DFT results

PbBiO$_2$F (No. 11)
functional: r2SCAN
average volume per atom: 18.2 Å^3/atom

ordered ZnS$_{0.6}$Se$_{0.2}$Te$_{0.2}$ (No. 160), (10-10)-plane biaxial strain: +3%
functional: r2SCAN
average volume per atom: 22.7 Å^3/atom